First-principles data

According to TASK, Mn substituting for Pt (site 3 of 3) in Pt5Pd2Zn (space group Pbam) (10% Mn) has a mean density of states in a window of roughly ±0.4 eV centred on EF of 0.833 states/eV per atom, a spin polarization P close to the Fermi level of -1.36 %, a total spin moment per cell of 5.527 Bohr magnetons and a highest spin moment of any atom of 4.271 Bohr magnetons. At the LDA level, substitutional niobium on the hafnium site (Nb_{Hf}) in HfWSi (space group Pnma) (substituted fraction x = 1/8) shows a mean density of states in a window of roughly ±0.4 eV centred on EF of 0.447 states/eV per atom.